First-principles data

With LAK, we obtain for the neutral carbon self-interstitial (Cᵢ) in YScCTe in P6₃mc (periodic cell with 32 atoms) a density of states N(E) averaged over approximately EF ± 0.4 eV of 0.222 states/eV per atom.

Calculations on a neutral indium vacancy defect (VIn) (3-fold site) in intermetallic La₃Rh₂In₃ in P1̄ (periodic cell with 32 atoms) with r2SCAN+SOC yield a density of states N(E) averaged over approximately EF ± 0.4 eV of 0.527 states/eV per atom.

Calculations on the niobium telluride Nb₃Te₄ in P6₃/m with HSEsol yield a density of states N(E) averaged over approximately EF ± 0.4 eV of 0.289 states/eV per atom.

Calculations on a neutral carbon interstitial (Cᵢ) in intermetallic Ti₅Ru₆Al in Immm (periodic cell with 24 atoms) with hybrid DFT (HSE06) (remark: doubtful: the average over energy may be far from the value at the Fermi level itself, and can even change the other way) yield a density of states N(E) averaged over approximately EF ± 0.4 eV of 0.217 states/eV per atom.

Calculations on a tin dopant on a germanium site (SnGe) in scandium nickel germanide ScNi₉Ge₂ in P4/mmm (1 of 8 replaced) with DFT (PBEsol) yield a density of states N(E) averaged over approximately EF ± 0.4 eV of 0.809 states/eV per atom.

With BEEF-vdW, we obtain for a neutral zinc vacancy defect (VZn) (site 2 of 3) in intermetallic Ca₂MgZn₄Al₃ in P4̄m2 (periodic cell with 30 atoms) a density of states N(E) averaged over approximately EF ± 0.4 eV of 0.454 states/eV per atom.

Calculations on an antimony dopant on a ruthenium site (Sb_Ru) in B2 VRu (1 of 16 replaced) with SOGGA11 yield a density of states N(E) averaged over approximately EF ± 0.4 eV of 1.420 states/eV per atom.

With AM05, we obtain for W substituting for Cu (site 2 of 2) in Cu3AsSe4 in I-42m (1 in 12) a density of states N(E) averaged over approximately EF ± 0.4 eV of 0.395 states/eV per atom.

With hybrid DFT (HSE06), we obtain for the neutral lanthanum self-interstitial (Laᵢ) in intermetallic La₂Pt₃Zn₂ in P2₁/m (periodic cell with 28 atoms) a density of states N(E) averaged over approximately EF ± 0.4 eV of 0.428 states/eV per atom.

With DFT (r2SCAN), we obtain for CaRu₂BSi₂ in P4/mmm a density of states N(E) averaged over approximately EF ± 0.4 eV of 0.303 states/eV per atom.

With AM05, we obtain for a neutral Si vacancy (10-fold site) in ZrTiGeSi3 in C2221 (36-atom cell) a density of states N(E) averaged over approximately EF ± 0.4 eV of 0.442 states/eV per atom.

With DFT (PBEsol), we obtain for intermetallic Ru₇Rh in P6̄m2 a density of states N(E) averaged over approximately EF ± 0.4 eV of 0.856 states/eV per atom.

With DFT (LDA), we obtain for La3Al2Ge4 in C2/m a density of states N(E) averaged over approximately EF ± 0.4 eV of 0.515 states/eV per atom.

With AM05, we obtain for a sulfur dopant on a phosphorus site (SP) (site 2 of 2) in zirconium monophosphide in R3m (1 of 14 replaced) a density of states N(E) averaged over approximately EF ± 0.4 eV of 0.332 states/eV per atom.

Calculations on LaPd8Cu4 in C2/m with DFT (PBEsol) yield a density of states N(E) averaged over approximately EF ± 0.4 eV of 0.803 states/eV per atom.

Calculations on a platinum dopant on an iridium site (PtIr) (site 1 of 2) in intermetallic BaIr in P6₃/mmc (1 of 16 replaced) with HSE12 (remark: doubtful: the cells may differ in a second way, such as a distortion that only some of them made, so their differences needn't come from the stated change) yield a density of states N(E) averaged over approximately EF ± 0.4 eV of 0.567 states/eV per atom.

Calculations on a germanium dopant on a chromium site (GeCr) (12-fold site) in chromium carbide Cr₂₃C₆ in Fm3̄m (1 of 23 replaced) with vdW-DF3-opt2 yield a density of states N(E) averaged over approximately EF ± 0.4 eV of 0.822 states/eV per atom.

Calculations on a neutral zirconium vacancy defect (VZr) (site 3 of 4) in intermetallic ScZr₉In₂ in P4/mmm (periodic cell with 24 atoms) with AM05 yield a density of states N(E) averaged over approximately EF ± 0.4 eV of 1.154 states/eV per atom.

Calculations on a neutral palladium vacancy defect (VPd) (site 1 of 3) in intermetallic SrPd₁₂ in Immm (periodic cell with 26 atoms) with r2SCAN+D3(BJ) yield a density of states N(E) averaged over approximately EF ± 0.4 eV of 1.349 states/eV per atom.

Calculations on the calcium palladium antimonide Ca₂Pd₉Sb₄ in P3̄m1 with DFT (r2SCAN) yield a density of states N(E) averaged over approximately EF ± 0.4 eV of 0.460 states/eV per atom.

Calculations on the barium niobium iron oxide Ba₃NbFe₂O₉ in P3̄m1 with DFT (r2SCAN) yield a density of states N(E) averaged over approximately EF ± 0.4 eV of 0.143 states/eV per atom, a spin polarisation near the Fermi level of 48.00 % and a maximum spin magnetic moment on a single atom of 3.758 μ_B.

Calculations on the palladium silver fluoride PdAgF₆ in P1̄ with DFT (LDA) (remark: doubtful: the average over energy may be far from the value at the Fermi level itself, and can even change the other way) yield a density of states N(E) averaged over approximately EF ± 0.4 eV of 0.602 states/eV per atom.

With DFT (r2SCAN), we obtain for a nickel dopant on a gold site (NiAu) (4-fold site) in barium gold gallium silicide BaAu₂GaSi in Cmme (1 of 12 replaced) a density of states N(E) averaged over approximately EF ± 0.4 eV of 0.489 states/eV per atom.

Calculations on a neutral Sc-on-Pd antisite in Sc2Pd2Sn in R-3m (35-atom cell) with HSE12s yield a density of states N(E) averaged over approximately EF ± 0.4 eV of 0.382 states/eV per atom.